PBEsol gives HfTiPd6Zn4 (I4/mmm) a calculated band gap of 0.00 eV.
TASK gives K2PtS2 (No. 36) a calculated band gap of 1.90 eV.